DFT results

HSE06 predicts that LuMg2TaO6 in R3 has a magnetic moment of 0.0 Bohr magnetons per atom.
PBE gives NaCrAs in P4/nmm a magnetic moment of 0.0 Bohr magnetons per atom.
r2SCAN gives Pb2ZnF6 in Cmce a magnetic moment of 0.0 Bohr magnetons per atom.
r2SCAN gives yttrium oxide fluoride in Imma a magnetic moment of 0.0 Bohr magnetons per atom.
r2SCAN+rVV10 predicts that CsBi(SO4)2 in P321 has a magnetic moment of 0.0 Bohr magnetons per atom.
r2SCAN+rVV10 predicts that Cs2AgBiF11 in P1 (remark: the magnetic order is undecided) has a magnetic moment of 0.1 Bohr magnetons per atom.
r2SCAN predicts that KNaGeB3 in R-3m has a magnetic moment of 0.0 Bohr magnetons per atom.
r2SCAN+rVV10 predicts that Bi4Te3Se3 in Pmn2_1 has a magnetic moment of 0.0 Bohr magnetons per atom.
PBE gives HfNb2O7 in P6_3/mmc a magnetic moment of 0.0 Bohr magnetons per atom.
r2SCAN predicts that La2ZrS5 in Pbam has a magnetic moment of 0.0 Bohr magnetons per atom.
r2SCAN gives Mn3Co4AlC in Pmmm a magnetic moment of 1.5 Bohr magnetons per atom.
r2SCAN gives Si3C5 in P-43m a magnetic moment of 0.0 Bohr magnetons per atom.
r2SCAN+U gives Na2MnRuO4 in P2/m (remark: the magnetic order is undecided) a magnetic moment of 0.0 Bohr magnetons per atom.
r2SCAN+U predicts that CeInPaO6 in Cmcm has a magnetic moment of 0.0 Bohr magnetons per atom.
r2SCAN gives LaYMn4 in F-43m a magnetic moment of 0.0 Bohr magnetons per atom.
r2SCAN+U gives LiBe2FeO4 in I212121 a magnetic moment of 0.0 Bohr magnetons per atom.
r2SCAN+U predicts that CaYCrO4 in Aem2 has a magnetic moment of 0.0 Bohr magnetons per atom.
r2SCAN+U gives Ni5O6 in Cm a magnetic moment of 0.0 Bohr magnetons per atom.
r2SCAN gives TiTaNi6 in P-6m2 a magnetic moment of 0.0 Bohr magnetons per atom.
r2SCAN predicts that CsTiI3 in P63/mmc has a magnetic moment of 0.0 Bohr magnetons per atom.
r2SCAN+D4 predicts that YBiI6 in P312 has a magnetic moment of 0.0 Bohr magnetons per atom.
r2SCAN+U predicts that Na2Li3Fe5O10 in Pm (remark: the magnetic order is undecided) has a magnetic moment of 1.1 Bohr magnetons per atom.
PBE gives RhAs2 in P21/c a magnetic moment of 0.0 Bohr magnetons per atom.
r2SCAN predicts that NaMn2CuP2 in I4mm has a magnetic moment of 0.0 Bohr magnetons per atom.
r2SCAN+U gives NaNiRuO4 in P2/c a magnetic moment of 0.0 Bohr magnetons per atom.
PBE predicts that ErCo2B2 in P-1 (remark: 4f moments left out) has a magnetic moment of 0.0 Bohr magnetons per atom.
PBE gives LuB3O6 in R3 a magnetic moment of 0.0 Bohr magnetons per atom.
PBE gives anti-Ruddlesden–Popper Ca4As2O in I4/mmm a magnetic moment of 0.0 Bohr magnetons per atom.
r2SCAN predicts that YbAl2O4Cl in P4/mmm has a magnetic moment of 0.0 Bohr magnetons per atom.
r2SCAN+rVV10 predicts that FeO in P4/nmm has a magnetic moment of 0.0 Bohr magnetons per atom.
r2SCAN gives CuPd2F6 in P4_2/mnm (remark: the magnetic order is undecided) a magnetic moment of 0.0 Bohr magnetons per atom.
PBE gives NaAu3Si2 in P6/mmm a magnetic moment of 0.0 Bohr magnetons per atom.